First-principles data

crystal	symmetry	theory	plasma frequency [eV]	v$_F$,rms [×10⁵ m/s]	ρλ [×10⁻¹⁶ Ω m²]	minimum unscreened plasma frequency [eV]	max. plasma freq. [eV]	figure of merit ρλ along the optimal transport axis [×10⁻¹⁶ Ω m²]
Sc6Pd5Sb	Cmmm	r²SCAN	3.45	4.43	19.7	2.90	4.21	14.0